* ordered Ga₀.₄Al₀.₆P₀.₂As₀.₈ (No. 160): r²SCAN computed width of the largest electronic gap close to EF 1.600 eV, computed energy gap between occupied and unoccupied states 1.600 eV